DFT results

## Si3H8 adsorbed on Si-terminated PtSi(011) (axes b < a < c) precovered with 3.8 CH3 per nm², slab area 1.58 × 10⁻¹⁴ cm² per cell
rev-vdW-DF2 results
r$_{max}$(Si–H), adsorbate-internal bonds: 1.50 Å
d(Si–Si) in the adsorbate: 2.35 Å

## Si$_2$H$_6$ on the Si-terminated (111) surface of NiSi$_2$ precovered with 9.5 Cl/nm², slab area 1.15 × 10⁻¹⁴ cm² per cell
rev-vdW-DF2 results
remark: the surface itself rearranges
r$_{max}$(Si–H), adsorbate-internal bonds: 1.50 Å
d(Si–Si) in the adsorbate: 2.34 Å